formula  space group  system  functional  remark  result
α-quartz O2Si  P3_221  gold interstitial defect (Au(i)), net magnetization 0 μB (q = +1), 1 μB (q = 0)  DFT-r2SCAN  one charge is never the lowest (negative U); such energies were too low in their lab check  vertical photoluminescence energy for electron capture at charge +1 0.57 eV; vertical electron photoionization energy of the defect in charge state 0 4.17 eV; Eem for hole capture at q = 0 (vertical, if radiative) 2.44 eV; vertical optical transition energy for hole ionization at q = +1 6.04 eV
amorphous InGaZnO4  -  Zn atom (bonded to 4 O; 3.15 Å from the defect) at an O vacancy (charge 0; the missing O was bonded to 1 In, 1 Ga and 1 Zn; nearest metals Ga at 1.7 Å, Zn at 1.8 Å, In at 2.4 Å, Zn at 3.2 Å and In at 3.4 Å)  LAK on r2SCAN geometries  such values missed their lab check; a learned potential made the glass  ⁶⁷Zn quadrupolar coupling constant C_Q 23.5 MHz
cyclo[CH(SiCl)CHCHCHCH] adsorbed on Ru/Si-terminated CsCl-type RuSi(110)  -  -  rev-vdW-DF2  -  d(Si_ads–Ru_surf), shortest 2.43 angstrom; minimum Si-Si bond length between adsorbate and surface 2.59 angstrom; d(C_ads–Ru_surf), shortest 2.28 angstrom; Cl-Si bond length of the adsorbed species 2.11 angstrom; Si-C bond length of the adsorbed species 1.97 angstrom; length of the longest C-C bond within the adsorbed species 1.52 angstrom
hydroxylated monoclinic HfO2(001) surface (7.6 bridging OH/nm²)  -  surface O atom (bonded to H and 2 Hf, and to Hf of the adsorbate; 0.2 Å above the adsorbate-free surface's top heavy atom) beside the adsorbed product of the step O-Hf(NEtMe)3* + H2O → O-Hf(NEtMe)2(OH)* + HNEtMe (earlier: Hf(NEtMe)4 binds at O-H and loses NEtMe as HNEtMe), at a coverage of 0.95/nm²  r2SCAN ΔSCF on r2SCAN+rVV10 geometries  its lab check passed, but had no case like this; the product may have lower forms  O 1s XPS binding energy referred to the vacuum level of the surface before adsorption and calibrated to a single measured peak 537.34 eV; oxygen 1s core-electron binding energy shift (ΔCEBE) from the same level in the substrate 2.04 eV; O 1s XPS shift due to initial-state effects, measured from the substrate's own peak 1.10 eV; O 1s final-state shift vs. the substrate line 0.94 eV
the reaction Mo(C6H6)2* → Mo(cyclo[CCHCHCHCHCH])(C6H6)* + H* on Mo(111)  -  -  harmonic transition-state theory on r2SCAN+rVV10//rev-vdW-DF2  the same calculation in rev-vdW-DF2 missed its lab check on barriers  log10 of the forward rate coefficient in s⁻¹ at 200 °C 8.2; log10 of the forward rate coefficient in s⁻¹ at 300 °C 9.1; log10 of the forward rate coefficient in s⁻¹ at 400 °C 9.8; log₁₀(k_−1/s⁻¹), reverse step, per site with θ = 1 for each reacting adsorbate, T = 300 °C -29.0; log10 of the probability of reaction per surface impingement from the gas at 300 °C 0.0
aqueous-phase Si–C bond cleavage by H2O in a Si(OSiH3)2(OH)-CH3 cluster model of low-k organosilicate glass  -  associative reaction in pure water with 3 more waters included explicitly  ωB97M-V/SMD//B3LYP-D4  this method missed its lab check  Δ‡G at 25 °C (greatest increase from the reactants or any preceding local minimum) 206.0 kJ/mol; log10(k_Eyring/s⁻¹) per bond at 25 °C in pure water -23.3
H-covered Si(111) with one adatom bound to each topmost Si  -  etch step (*Si)3SiBr + Br2(g) → (*Si)2SiBr2 + *SiBr (Br2 breaking the Si-Si back bond), 1.15 nm² supercell  r2SCAN+rVV10  not checked against measurements; a ligand bridges two atoms, which the equation doesn't show; other bonds change too  E(product) − E(separated reactants) 1.00 eV
amorphous In2O3  -  O atom (bonded to 3 In; 2.52 Å from the defect) at interstitial H (charge -1; as a hydroxyl; nearest metals In at 2.2 Å, In at 2.4 Å, In at 2.5 Å, In at 3.0 Å and In at 3.4 Å)  DFT-r2SCAN  such values missed their lab check; a learned potential made the glass; it may ionize in a larger cell; metals trap two of the electrons, and in HSE06 such forms are almost never as stable as charge +1  ¹⁷O quadrupolar coupling constant C_Q 4.22 MHz; quadrupolar asymmetry 0.70
cubic AsGa  -  boron replacing gallium (B(Ga)), charge q = 0, n_def = 1×10²⁰ cm⁻³  PBEsol (partly with r2SCAN force constants) + T-matrix and Boltzmann transport  the same calculation in r2SCAN missed its lab check  κL reduction at room temperature 25 %; additional thermal resistivity at room temperature 9.4 m K/kW
Ti-site-substituted SrTiO3 in the perovskite structure (1 Hf per 4 f.u.)  -  (110) film, -2% biaxial strain, space group P1, pseudocubic axes with a ≤ b, single domain, T = 0 K, constant strain  DFT-PBEsol  the same calculation in r2SCAN+rVV10 missed its lab check; for one orientation of the dopants; the cell is polar, so this may be a frozen ferroelectric's response; omits the quantum motion that keeps real SrTiO3 non-polar  static relative permittivity εr (lowest principal value) 64.3; middle principal value of the diagonalised static permittivity tensor 96.5; largest eigenvalue of the static dielectric tensor 272
gas-phase dissociative ionization e⁻ + cod → C8H11⁺ (SMILES [CH]1/C=C\CC/C=C\C1) + H + 2 e⁻  -  parent molecule: 1,5-cyclooctadiene  PBE0-D3(BJ)//ωB97X-D3(BJ)  -  thermodynamic threshold energy at 0 K 10.18 eV
Al(C2H5)2 adsorbate on RuAl(100), Al-terminated  -  -  RPBE//rev-vdW-DF2  the same calculation in rev-vdW-DF2 missed its lab check  E_form (ref. Al(s), CH4(g), H2(g)) 3.41 eV
pristine Ir(111)  -  Cl atom (bonded to 3 Ir of the surface) of the adsorbed product of the step HfCl4 → HfCl3* + Cl*, at a coverage of 0.98/nm²  r2SCAN on r2SCAN+rVV10 geometries  the product may have lower forms  Bader effective charge of chlorine in the ground state -0.34 e; atoms-in-molecules (AIM) charge on Cl with the core vacancy present and its charge counted 0.02 e; Bader electron gain ΔN of the adsorbate in response to core ionization (overestimates the transferred charge) 0.68
Langmuir–Hinshelwood step cyclo[C(CHC)CHCCHCHCH](a) + O(a) → cyclo[C(CHC)CCCHCHCH](a) + OH(a) over Ru(0001)  -  -  harmonic transition-state theory on RPBE//rev-vdW-DF2  a much lower path may exist  lg(kf/s⁻¹) at 200 °C, site-normalised, unit coverages -3.3; lg(kf/s⁻¹) at 300 °C, site-normalised, unit coverages -0.2; lg(kf/s⁻¹) at 400 °C, site-normalised, unit coverages 2.0; log₁₀(k_−1/s⁻¹), reverse step, per site with θ = 1 for each reacting adsorbate, T = 300 °C 2.7
gas-phase reaction Bi(hmds)3 → Bi(hmds)2 + hmds  -  hmds: bis(trimethylsilyl)amido  r2SCAN-D4//PBE0-D3(BJ)  not checked against measurements  BDE_298 209.5 kJ/mol